Simulation summary

Task: estimate the phonons alone in r2SCAN, at 300 K result for Pd6Zn7 in Immm, orthorhombic (spin-orbit: if heavy).
Answer: ρph(300 K) from r2SCAN with any SOC correction 5.88 uOhm cm and r2SCAN electron mean free path at 300 K, including any spin-orbit correction 22.7 nm

Q: What does r2SCAN+U give for TaWO4 in Cmmm?
A: The calculated bandgap is 0.7 eV.

Q: What does r2SCAN give for PbGdFeTiO6 in P2_1, monoclinic?
A: The B0 is 152 GPa.

Q: What does r2SCAN give for the (023) surface of Sc2TiO5 in Cmcm?
A: The γ_surf is 1.1 J/m².

Task: estimate the r2SCAN result for Ti3O2N2 in Pmmm, orthorhombic.
Answer: formation energy from the elements -2.4 eV atom⁻¹

Q: What does r2SCAN+D4 give for Bi2CdSe2S2 in R-3m, rhombohedral?
A: The rigidity modulus is 19 GPa and the Young's modulus (Y) is 50 GPa.

Task: estimate the r2SCAN result for LaZn2NbN4 in I-42m, tetragonal.
Answer: theoretical density 6.39 g/cm^3, ΔE vs. competing phases -9 meV/atom and cohesive energy (E_coh) 4.95 eV atom⁻¹

Q: What does r2SCAN give for CsBiS2 in C2/c, monoclinic?
A: The net magnetic moment μ is 0.0 μ_B/atom.

Task: estimate the r2SCAN result for the (100) surface of BeZnSn2As4 in I-4.
Answer: γ_surf 0.8 J/m²

Q: What does r2SCAN give for the (110) facet of BaZnBr4 in Pnna, orthorhombic?
A: The γ_surf is 0.2 J/m².

Task: estimate the r2SCAN+rVV10 result for Ba2OS in Pmmn.
Answer: rigidity modulus 20 GPa and Young's modulus (Y) 53 GPa

Task: estimate the HSE06 result for Ca3LaHfTa3O14 in R-3m, rhombohedral.
Answer: calculated bandgap 4.3 eV